DFT results

We ran r²SCAN+rVV10 on BiInO3 in R3c and found that its density is 8.67 g/cm³, its energy above competing phases is 26 meV/atom and its cohesive energy is 4.35 eV/atom.